Simulation summary

crystal & case & theory & remark & harmonic wavenumber (intensity-weighted mean) [cm-1] \\
\hline
α-cristobalite SiO2(101) with 4.9 single silanols per nm² & band of the antisymmetric C-H stretch of CH3 bonded to N (the higher in wavenumber of 2 such; 5 modes per cell) at the reacting site after the step Mg-O-H* + Hf(NMe2)4 → Mg-O-Hf(NMe2)3* + HNMe2 (earlier: MgCp2 binds at O-H and loses Cp as CpH, then H2O replaces the grafted group's Cp with OH, releasing CpH), 1.6 nm² cell & DFT-PBEsol & such values missed their lab check in r2SCAN+rVV10; the product may have lower forms & 2996 \\